YLuTa2O8 in I-4, tetragonal | DFT-PBEsol | hole mass (harmonic mean over directions): 1.886 m_e
Zr5Ta in P-62m, hexagonal | LAK | density of states within about 0.2 eV of the Fermi level: 1.133 states/eV per atom
C12H8O2S in C2/c, monoclinic, pressurized to 0.5 GPa | HSE06+D3 | theoretical band gap: 3.75 eV
C10H2F4O2S in P-1, triclinic, pressurized to 4 GPa | evGW@r2SCAN | theoretical smallest direct gap: 6.036 eV
Ag2AlBO4 in I-4, tetragonal | HSE06+BSE | binding energy of the lowest direct exciton: 0.426 eV
ordered SnTaSe3.5Te0.5 in Pm, monoclinic | r2SCAN+D3(BJ) | energy of formation: -0.56 eV/atom
HfTi2Cr2N5 in R-3m, rhombohedral | MACE-MPA-0 (machine-learned potential) (remark: not the ground state) | volume: 9.5 Å³/atom
CsLaS2 in P63/mmc, hexagonal | DFT-HSE06 | volume: 32.7 Å³/atom
zinc silicate-V | DFT-HSE06 | theoretical smallest direct gap: 4.324 eV; vs measured: Zn2SiO4 (willemite, R-3): band gap 5.4 eV
KH3NBr in P21, monoclinic | DFT-PBEsol | volume: 20.2 Å³/atom
NaFeP in P4/nmm, tetragonal | DFT-r2SCAN | energy of formation: -0.40 eV/atom
Ga2PAs in P4/mmm | DFT-PBEsol | energy of formation: -0.04 eV/atom